First-principles data

bare Cu(111) surface, S atom (bonded to 2 O, and to Cu of the surface) of intact adsorbed SO2, surface concentration Γ = 1.14 nm⁻² | RPBE ΔSCF on r²SCAN+rVV10 geometries | S 2p3/2 XPS peak position on a Fermi-referenced binding-energy scale calibrated with one measured line 164.00 eV